Calculated properties

| Formula | Symmetry | Theory | Density-of-states mass of conduction electrons [m₀] | Effective density of states for electrons at room temperature [cm^-3] | Energy difference between the first and second conduction bands [eV] | Effective mass of holes [m₀] | Hole DOS effective mass [m₀] | Effective valence band density of states (300 K) [cm^-3] |
|---|---|---|---|---|---|---|---|---|
| Cs3SrSn2Br9 | P-3m1, #164 | r2SCAN+rVV10 | 0.43 | 7.2e+18 | 0.16 | 0.45 | 0.42 | 6.9e+18 |
| RbAg2IrCl6 | R-3 | r2SCAN+rVV10 | 12 | 1.1e+21 | 0.02 | 3.5 | 9.1 | 6.9e+20 |